Calculated properties

Task: estimate the LDA result for an isolated sheet of InSc₃SeTe₅ (remark: doubtful).
Answer: work function 5.05 eV